Simulation summary

Task: estimate the transition-state theory on rev-vdW-DF2//r2SCAN+rVV10 result for FC6H4NH2 adsorbed on OH-terminated amorphous SiO₂ (4.1 OH nm⁻²) (surface cell area 1.45 nm², p = 10 Pa) (remark: not checked against measurements; one patch of a glass that a learned potential made; the slab has a lower form).
Answer: log10 of the equilibrium site occupancy (fraction of sites) by the intact molecule at 250 °C, neglecting reactions -4.6

Q: What does transition-state theory on r2SCAN+rVV10 give for MoCl5 adsorbed on a full inhibitor layer of (dimethylamino)dimethyl(octyl)silane (bound by SiMe2(nOct)(NMe2) → SiC11H26N* + CH3*; 1.3 per nm²) on bare W(110) (1.48 nm² cell, gas at 10 Pa) (remark: not checked against measurements; the inhibitors move aside, over an unknown barrier; with estimated vibrations)?
A: The log10 of the equilibrium site occupancy (fraction of sites) by the intact molecule at 400 °C, neglecting reactions is 0.0.

Task: estimate the transition-state theory on r2SCAN+rVV10 result for bis(cyclopentadienyl)ruthenium adsorbed on a full inhibitor layer of acetylacetone (enol) (bound by Hacac + NH2* → C5H7O2* + NH3; 3.4 per nm²), less one molecule per cell, on amorphous Si₃N₄ with 4.3 NH₂ and 4.3 NH per 100 Å² of surface (surface cell area 1.16 nm², p = 10 Pa) (remark: not checked against measurements; one patch of a glass that a learned potential made; the slab has a lower form; with estimated vibrations).
Answer: log10 of the equilibrium site occupancy (fraction of sites) by the intact molecule at 250 °C, neglecting reactions -6.1

Task: estimate the transition-state theory on r2SCAN+rVV10 result for MoCl5 adsorbed on a full inhibitor layer of 2,2,6,6-tetramethyl-3,5-heptanedione (enol) (bound by Hthd → C11H19O2* + ½ H2; 1.3 per nm²), less one molecule per cell, on clean Mo(110) surface (surface cell area 1.54 nm², p = 10 Pa) (remark: not checked against measurements; with estimated vibrations).
Answer: log10 of the equilibrium site occupancy (fraction of sites) by the intact molecule at 400 °C, neglecting reactions 0.0

Q: What does transition-state theory on rev-vdW-DF2//r2SCAN+rVV10 give for phenol adsorbed on bare Cu(111) (0.88 nm² cell, gas at 10 Pa) (remark: this method missed its lab check on desorption)?
A: The log10 of the equilibrium site occupancy (fraction of sites) by the intact molecule at 250 °C, neglecting reactions is -6.6.

Q: What does transition-state theory on rev-vdW-DF2//r2SCAN+rVV10 give for HfCl4 adsorbed on a full inhibitor layer of iodoethane (bound by EtI → C2H4* + I* + ½ H2; 2.5 per nm²) on bare Ru(0001) (1.57 nm² cell, gas at 10 Pa) (remark: not checked against measurements; the inhibitors move aside, over an unknown barrier; with estimated vibrations)?
A: The log10 of the equilibrium site occupancy (fraction of sites) by the intact molecule at 250 °C, neglecting reactions is -10.9.